First-principles data

Zr3Pt4As4 (I-42m) by DFT-PBEsol -> theoretical lowest direct band-gap energy E_dir 0.349 eV
Si2H6Zn (P21/c) by DFT (LDA) -> harmonic mean of the directional hole effective masses 1.297 m0
ScSbS (No. 129), +4.5% uniaxial strain along [001] by DFT-HSE06 -> theoretical energy band gap 0.00 eV
Fe4IrGa5 (No. 123), on the lattice of Fe4IrAl5 by DFT-PBEsol -> D(E) averaged from about 0.2 eV below to about 0.2 eV above EF 0.889 states/eV per atom, spin polarization near the Fermi level -64.68 %, largest atomic spin magnetic moment 0.792 μ_B
IrCo3CuAl3 (No. 99) by DFT-PBEsol -> E_form -0.31 eV atom⁻¹
C20H20F6O4PS12 (No. 2), at 6 GPa by r²SCAN+rVV10 -> D(E) averaged from about 0.4 eV below to about 0.4 eV above EF 0.053 states/eV per atom
Pt5PdCo6 (No. 71) by DFT-r2SCAN -> total magnetic moment per atom 1.22 Bohr magnetons per atom
MnPd3Zn4 (No. 123), +2% biaxial strain in the (001) plane by TASK -> D(E) averaged from about 0.2 eV below to about 0.2 eV above EF 0.341 states/eV per atom, spin polarization near the Fermi level -14.99 %, largest atomic spin magnetic moment 4.035 μ_B